Simulation summary

Si<sub>2</sub>Zr (No. 63), randomly placed Zr atoms on Si sites, defect-to-lattice-site ratio 2.9:100, corresponding to 4% of the silicon positions / PBEsol (remark: many defects may have changed form on relaxing) / root-mean-square displacement of atoms from their ideal lattice positions 0.18 Å / largest principal strain against the perfect crystal at equal volume (in any cell, uncertain by up to 2 points) 1.2 %
reaction SnF<sub>2</sub>Cl<sub>2</sub>(g) → SnFCl<sub>2</sub>(g) + F(g) / B2GP-PLYP-D3(BJ)//ωB97X-D3(BJ) (remark: not checked against measurements) / bond dissociation energy (BDE) at 0 K 4.54 eV
PH<sub>3</sub> on Al-terminated RuAl(100) / optB88-vdW//rev-vdW-DF2 (remark: the same calculation in rev-vdW-DF2 missed its lab check) / surface binding energy of the adsorbate, E<sub>b</sub> (negative if bound) -0.62 eV
perovskite SrTiO<sub>3</sub> with 1 Sr replaced by La and 1 Ti by Al in a supercell of 4 formula units, lowest arrangement found, (001) film clamped to the lattice of SrRuO3, space group P1, pseudocubic axes a ≤ b / LDA (remark: the same calculation in PBEsol on the r2SCAN+rVV10 structure missed its lab check; for one orientation of the dopants) / optical dielectric constant ε<sub>opt</sub> (E ∥ a) 5.77 / ε<sub>∞</sub> along b 5.63 / c-axis electronic dielectric constant 5.72
clean Mo(110) surface, reaction MoO2Cl2 → MoO2Cl* + Cl* at a full inhibitor layer of methoxytrimethylsilane (bound by SiMe3(OMe) → SiC4H11O* + ½ H2; 2.6 per nm²), in-plane cell area 1.54 nm², pressure of the gas 10 Pa / transition-state theory on r2SCAN+rVV10 (remark: not checked against measurements; an unconfirmed saddle; the product can fall back, so it assumes a further step that takes 1 s; with estimated vibrations) / log10 of net reaction events per site per second at 250 °C, disregarding competing reactions 2.8 / log10 of net reaction events per site per second at 400 °C, disregarding competing reactions 2.2 / log10 of net reaction events per site per second at 550 °C, disregarding competing reactions 1.8
Ru(10-15) surface with adsorbed Ru(CH<sub>3</sub>NC(CH<sub>3</sub>)NCH<sub>2</sub>) / r2SCAN+rVV10//rev-vdW-DF2 (remark: the same calculation in rev-vdW-DF2 missed its lab check) / formation energy w.r.t. Ru(s) + CH<sub>4</sub>(g) + NH<sub>3</sub>(g) + H<sub>2</sub>(g) 3.27 eV
an isolated pair of neutral P and Pb atoms, lowest electronic state found, relative to the separate atoms / scalar-relativistic Hartree-Fock (remark: not checked against measurements) / interatomic potential at 0.7 Å 620.3 eV / interatomic potential at 0.8 Å 379.5 eV / interatomic potential at 0.9 Å 235.5 eV
gaseous Se(OMe), name: methoxoselenium / B2GP-PLYP-D3(BJ)//ωB97X-D3(BJ) (remark: not checked against measurements) / vertical ionisation energy (VIE) 8.82 eV / adiabatic ionisation energy 8.65 eV / vertical EA 1.56 eV / adiabatic EA 1.77 eV / vertical detachment energy of the anion 1.89 eV
transition state for gas-phase addition of HCHO to WO<sub>2</sub>Cl<sub>2</sub> to form W(HCOO)(OH)Cl<sub>2</sub>, step 1 of 2 on the singlet surface / ωB97X-D3(BJ) / absolute value of the imaginary frequency 326 cm-1 / tungsten–carbon interatomic distance for the additional bond joining the reactants 2.56 Å / MBO of the extra W–C bond between the two reactants 0.12 / tungsten–oxygen interatomic distance for the additional bond joining the reactants 2.16 Å / MBO of the extra W–O bond between the two reactants 0.49 / oxygen–carbon interatomic distance for the additional bond joining the reactants 1.95 Å
cubic Y2O3 (Ia-3), N on O's site / DD-RSH-CAM (remark: a further charge may be stable; this method missed its lab check) / maximum stable charge state, q<sub>max</sub> 3 e / q<sub>min</sub> (lowest stable charge state) -1 e
InAs (F-43m) with Ge on 3.12% of the In sites (5.6×10²⁰ cm⁻³), periodic array of neutral dopants, at the undoped r2SCAN+rVV10 lattice, no spin-orbit coupling / TASK on r2SCAN geometries (remark: the same calculation in HSE06 missed its lab check) / calculated ΔE<sub>g</sub> on doping (host-like band edges) -0.180 eV
CoSi (P213), Ni on Co's site / LAK + defect scattering theory (remark: not checked against measurements; only the initial slope, as a whole at.% may add far less; may not be converged with the cell's size) / specific residual resistivity (dilute limit) 73.2 μΩ cm per at.%
glassy InGaZnO<sub>4</sub>, Zn atom (neighbours O at 1.94, 1.97 and 2.06 Å; nearest metal Zn at 3.19 Å; 1.72 Å from the defect) at an O vacancy (charge +2; the missing O was bonded to 3 In and 1 Zn; nearest metals Zn at 1.7 Å, In at 2.2 Å, In at 2.3 Å, Ga at 3.1 Å and Ga at 3.3 Å) / r2SCAN ΔSCF (remark: not checked against measurements; a learned potential made the glass; includes a lasting rearrangement of the glass; without the cell's charged background, about 0.2 eV higher per unit of positive charge) / Zn 2p BE shift vs. mean Zn BE of the defect-free film 1.12 eV
a-InGaZnO (In:Ga:Zn = 2:2:1), O atom (bonded to 2 In and 1 Ga at 1.85 to 2.12 Å), melt-quench model no. 6, without defects / r2SCAN with semicore states (remark: such values missed their lab check; a learned potential made the glass) / electric quadrupole coupling constant C_Q of the O-17 nucleus 4.43 MHz
homogeneous gas reaction in which HfF<sub>4</sub> and SiH<sub>2</sub>Cl<sub>2</sub> swap ligands to yield HfClF<sub>3</sub> and SiH<sub>2</sub>ClF / ωB97X-D3(BJ) / first reactant's reacting Hf–F bond length 1.90 Å / Mayer bond order in reactant 1 of the Hf–F bond involved in the reaction 0.98 / q<sub>Hirshfeld</sub>(Hf) in the first reactant 1.07 e / length of the reacting Si–Cl bond in the second reactant 2.04 Å / Si–Cl Mayer bond order in the second reactant (reacting bond) 1.18 / net atomic charge of Si in the second reactant from Hirshfeld analysis 0.35 e
beta-Ga2O3 (C2/m), N on O's site, on the O site with 3 Ga neighbours at a mean 1.91 Å, net spin 1 μB at charge +2 and 0 μB at charge +1, in a metastable form at charge +1 / HSE06 (remark: such barriers missed their lab check, and real ones can be far lower) / classical thermal barrier for electron capture from the 1D configuration-coordinate model, starting charge state +2 0.05 eV / Marcus barrier for conduction-band electron capture by the +2 charge state 0.02 eV
the hcp Ru(0001) / 7.1 C atoms per nm² / fcc Rh(111) junction, listed from the bottom up, strained by up to 0.3%, close-packed rows parallel / r²SCAN (remark: an idealized interface; a lower structure may exist) / net Bader charge of the C normalized to interface area -5.0 e/nm²
wurtzite-type ZnO, (0001) film, biaxial in-plane strain of -2% / r²SCAN (remark: not checked against measurements) / thickness-extensional coupling factor squared, k_t² 4.8 %
pair of neutral Cl and Pd atoms in vacuum, lowest state found, referenced to the free atoms / scalar-relativistic MP2 (remark: not checked against measurements) / interatomic potential at 0.3 Å 5549.7 eV / interatomic potential at 0.35 Å 3842.8 eV / interatomic potential at 0.4 Å 2675.1 eV / interatomic potential at 0.45 Å 1917.6 eV / interatomic potential at 0.5 Å 1413.0 eV / interatomic potential at 0.6 Å 816.5 eV
amorphous Si3N4 with 4.3 NH2 and 4.3 NH per nm², reaction N-H* + MoO2Cl2 → N-MoO2Cl* + HCl at a full inhibitor layer of butylamine (bound by BuNH2 → C4H11N*; 1.7 per nm²), 1.16 nm² cell / rev-vdW-DF2//r2SCAN+rVV10 (remark: not checked against measurements; its edge-sharing tetrahedra may be unusually reactive; one patch of a glass that a learned potential made; the separated products may be too high; the slab has a lower form) / energy of the separated products relative to the separated reactants -0.14 eV
one Na atom on defect-free freestanding single-layer 1T-HfS<sub>2</sub>, where the adatom comes to rest / r2SCAN+rVV10 (remark: this method missed its lab check) / out-of-plane distance from the centre plane of the sheet 3.25 Å
amorphous WO<sub>3</sub>, OH coverage 4.1 nm⁻² (native WOx model), full inhibitor layer of trimethoxy(propyl)silane (bound by Si(nPr)(OMe)3 + H* → SiC5H13O2* + CH4O), lateral cell area 1.46 nm², 2.0 molecules per square nanometre / r2SCAN+rVV10 (remark: one patch of a glass that a learned potential made) / maximum gap diameter in the layer after loss of its most weakly bound molecule 4.7 Å / van der Waals surface coverage 0.86 / maximum pinhole diameter 1.9 Å / average elevation of the molecules' outermost atoms above the surface 4.8 Å
alpha-As<sub>2</sub>Te<sub>3</sub> (No. 12), Zn interstitial / r2SCAN+rVV10 / net atomic charge of Zn from Bader analysis, defect charge state +2 0.54 e / net atomic charge of Zn from Bader analysis, defect charge state 0 0.51 e
CO/a-SiO<sub>2</sub> (dried surface, strained exposed Si, 1.4 free OH nm⁻²), molecular adsorbate, areal density 0.69 nm⁻² / r2SCAN+rVV10 (remark: this method missed its lab check; one small patch, and a learned potential made the glass; the surface is metastable, as it has a lower form; at best metastable, as a reacted form is lower in r2SCAN+rVV10) / adsorption energy, negative when adsorption is favourable -0.26 eV